First-principles data

r2SCAN-D4//ωB97X-D3(BJ) run on the gas-phase dissociative ionization e⁻ + Ir(C5Me5)(CO) → Ir(CO)⁺ + C5Me5 + 2 e⁻ (remark: not checked against measurements; a ground state's spin is unsure) finished: E_th (thermochemical, 0 K) = 12.05 eV
ωB97M-V//ωB97X-D3(BJ) run on gas-phase dissociative electron attachment e⁻ + CuF(vtms) → Cu(vtms)⁻ (as loosely held pieces) + F, vtms: vinyltrimethylsilane (remark: not checked against measurements) finished: E_th (thermochemical, 0 K) = 4.77 eV
B2GP-PLYP-D3(BJ)//ωB97X-D3(BJ) run on the gas-phase dissociative ionization e⁻ + BH3(NHMe2) → BH3⁺ + HNMe2 + 2 e⁻ (remark: not checked against measurements) finished: E_th (thermochemical, 0 K) = 13.30 eV
ωB97M-V//ωB97X-D3(BJ) run on gas-phase dissociative electron attachment e⁻ + AlMe(SMe) → Al(SMe) + CH3⁻ (remark: not checked against measurements) finished: E_th (thermochemical, 0 K) = 1.55 eV
r2SCAN-D4//ωB97X-D3(BJ) run on gas-phase dissociative ionization e⁻ + c-C4H3F5 → C4H2F5 (SMILES FC1[CH]C(F)(F)C1(F)F) + H⁺ + 2 e⁻, parent molecule: 1,1,2,2,3-pentafluorocyclobutane finished: E_th (thermochemical, 0 K) = 17.76 eV
B2GP-PLYP-D3(BJ)//ωB97X-D3(BJ) run on the gas-phase ion-pair formation e⁻ + TiBr2 → TiBr⁺ + Br⁻ + e⁻ (remark: not checked against measurements) finished: E_th (thermochemical, 0 K) = 8.13 eV
r2SCAN-D4//ωB97X-D3(BJ) run on electron-induced dipolar dissociation of gaseous TiH2Cl into Cl⁻ and rearranged TiH2⁺ (remark: not checked against measurements) finished: E_th (thermochemical, 0 K) = 8.13 eV
CCSD(T)//ωB97X-D3(BJ) run on dissociative ionization of gaseous Ca(OH)2 by electron impact to give Ca(OH) + OH⁺ + 2 e⁻ (remark: not checked against measurements) finished: E_th (thermochemical, 0 K) = 17.69 eV